crystal	functional	remark	result
C2/m MgV2O6(001) on C2/m ZnV2O6(001), fit 2	r²SCAN+rVV10 with HSE06 band edges	-	VBM of MgV2O6 relative to ZnV2O6 -0.242 eV; CBM of MgV2O6 relative to ZnV2O6 0.155 eV
cubic LiF(100)/monoclinic Al2O3(100) interface	r²SCAN+rVV10 with HSE06 band edges	-	VBM of LiF relative to Al2O3 -2.77 eV; CBM of LiF relative to Al2O3 2.44 eV
Fm-3m SrSe(100) on P-62m CaAgAs(10-10)	r²SCAN+rVV10 with HSE06 band edges	-	VBM of SrSe relative to CaAgAs -2.57 eV
tetragonal ZnF2(100)/tetragonal HfSiO4(110) interface, fit 2	r²SCAN+rVV10 with HSE06 band edges	-	VBM of ZnF2 relative to HfSiO4 -1.35 eV; CBM of ZnF2 relative to HfSiO4 -2.48 eV
rhombohedral BaSnF6(10-10)/orthorhombic CdP2(100) interface	r²SCAN+rVV10 with HSE06 band edges	-	VBM of BaSnF6 relative to CdP2 -6.28 eV; CBM of BaSnF6 relative to CdP2 -0.643 eV
tetragonal MgSb2O6(100)/tetragonal TeO2(101) interface	r²SCAN+rVV10 with HSE06 band edges	-	VBM of MgSb2O6 relative to TeO2 -1.77 eV; CBM of MgSb2O6 relative to TeO2 -2.62 eV
cubic Ge(110)/orthorhombic PbZrO3(001) interface	r²SCAN+rVV10 with HSE06 band edges	-	VBM of Ge relative to PbZrO3 2.65 eV; CBM of Ge relative to PbZrO3 -0.213 eV
R-3m CdCl2(0001) on P-3m1 TiS2(0001)	r²SCAN+rVV10 with HSE06 band edges	-	VBM of CdCl2 relative to TiS2 -2.65 eV; CBM of CdCl2 relative to TiS2 1.60 eV
tetragonal La2O2Te(103)/cubic InP(110) interface	r²SCAN+rVV10 with HSE06 band edges	-	VBM of La2O2Te relative to InP 0.320 eV; CBM of La2O2Te relative to InP 1.56 eV
P-4m2 AlGaAs2(100) [zincblende (110)] on Fm-3m Mg2Sn(110)	r²SCAN+rVV10 with HSE06 band edges	-	VBM of AlGaAs2 relative to Mg2Sn -0.759 eV; CBM of AlGaAs2 relative to Mg2Sn 0.950 eV
cubic ThO2(110)/tetragonal Bi2O2Se(103) interface	r²SCAN+rVV10 with HSE06 band edges	-	VBM of ThO2 relative to Bi2O2Se -1.53 eV; CBM of ThO2 relative to Bi2O2Se 3.56 eV
tetragonal SnF4(001)/hexagonal WSe2(0001) interface	r²SCAN+rVV10 with HSE06 band edges	-	VBM of SnF4 relative to WSe2 -5.78 eV; CBM of SnF4 relative to WSe2 -1.65 eV
hexagonal AlN(11-20)/rhombohedral RbTmS2(10-14) interface	r²SCAN+rVV10 with HSE06 band edges	4f levels left out	VBM of AlN relative to RbTmS2 -0.634 eV; CBM of AlN relative to RbTmS2 1.83 eV
P-3m1 MgCl2(0001) on Cmcm CaSO4(100)	r²SCAN+rVV10 with HSE06 band edges	-	VBM of MgCl2 relative to CaSO4 -0.190 eV; CBM of MgCl2 relative to CaSO4 -1.41 eV
trigonal La2O3(0001)/cubic CdTe(100) interface	r²SCAN+rVV10 with HSE06 band edges	-	VBM of La2O3 relative to CdTe -2.18 eV; CBM of La2O3 relative to CdTe 1.81 eV
cubic CaF2(110)/tetragonal MgF2(110) interface, fit 2	r²SCAN+rVV10 with HSE06 band edges	-	VBM of CaF2 relative to MgF2 0.495 eV; CBM of CaF2 relative to MgF2 0.356 eV
trigonal PbSb2O6(10-11)/rhombohedral MgB9N(10-11) interface	r²SCAN+rVV10 with HSE06 band edges	-	VBM of PbSb2O6 relative to MgB9N -1.52 eV; CBM of PbSb2O6 relative to MgB9N -0.657 eV
cubic AgCl(111)/rhombohedral Bi2Te2Se(0001) interface	r²SCAN+rVV10 with HSE06 band edges	-	VBM of AgCl relative to Bi2Te2Se 0.196 eV; CBM of AgCl relative to Bi2Te2Se 2.26 eV
cubic KF(100)/cubic BaSnO3(100) interface	r²SCAN+rVV10 with HSE06 band edges	-	VBM of KF relative to BaSnO3 -3.45 eV; CBM of KF relative to BaSnO3 2.36 eV
trigonal La2O2S(0001)/trigonal Ge2As2Te5(0001) interface, fit 2	r²SCAN+rVV10 with HSE06 band edges	-	VBM of La2O2S relative to Ge2As2Te5 -1.02 eV; CBM of La2O2S relative to Ge2As2Te5 2.61 eV
SiO2(100) (P4_12_12)/cubic Bi12GeO20(110) interface	r²SCAN+rVV10 with HSE06 band edges	-	VBM of SiO2 relative to Bi12GeO20 -1.89 eV; CBM of SiO2 relative to Bi12GeO20 2.30 eV
tetragonal Ba2ZrS4(001)/tetragonal Ba2HfS4(001) interface	r²SCAN+rVV10 with HSE06 band edges	-	VBM of Ba2ZrS4 relative to Ba2HfS4 0.102 eV; CBM of Ba2ZrS4 relative to Ba2HfS4 -0.159 eV
cubic NaCl(110)/cubic CdO(100) interface	r²SCAN+rVV10 with HSE06 band edges	-	VBM of NaCl relative to CdO -2.00 eV; CBM of NaCl relative to CdO 3.81 eV
P63/mmc MoTe2(0001) on Pnma BaI2(001)	r²SCAN+rVV10 with HSE06 band edges	-	VBM of MoTe2 relative to BaI2 0.641 eV; CBM of MoTe2 relative to BaI2 -2.05 eV
cubic KCl(100)/tetragonal K2PtCl4(001) interface	r²SCAN+rVV10 with HSE06 band edges	-	VBM of KCl relative to K2PtCl4 -1.60 eV; CBM of KCl relative to K2PtCl4 1.92 eV
cubic LiF(100)/rhombohedral CuAlO2(11-20) interface, fit 2	r²SCAN+rVV10 with HSE06 band edges	-	VBM of LiF relative to CuAlO2 -4.72 eV; CBM of LiF relative to CuAlO2 3.63 eV
cubic AlAs(100)/SiO2(001) (P4_12_12) interface, fit 2	r²SCAN+rVV10 with HSE06 band edges	-	VBM of AlAs relative to SiO2 2.98 eV; CBM of AlAs relative to SiO2 -2.60 eV
cubic CuBr(100)/orthorhombic AgCuS(010) interface	r²SCAN+rVV10 with HSE06 band edges	-	VBM of CuBr relative to AgCuS -0.282 eV; CBM of CuBr relative to AgCuS 0.777 eV
hexagonal GaN(10-10)/orthorhombic Zr3N4(100) interface	r²SCAN+rVV10 with HSE06 band edges	-	VBM of GaN relative to Zr3N4 -1.10 eV; CBM of GaN relative to Zr3N4 0.143 eV
cubic InP(110)/cubic NbFeSb(110) interface	r²SCAN+rVV10 with HSE06 band edges	-	VBM of InP relative to NbFeSb -0.812 eV; CBM of InP relative to NbFeSb -0.686 eV
cubic Ge(111)/cubic Be2C(111) interface	r²SCAN+rVV10 with HSE06 band edges	-	VBM of Ge relative to Be2C 0.512 eV; CBM of Ge relative to Be2C -0.726 eV
Fm-3m CsF(110) on F-43m CdS(110), fit 2	r²SCAN+rVV10 with HSE06 band edges	-	VBM of CsF relative to CdS -2.75 eV; CBM of CsF relative to CdS 2.49 eV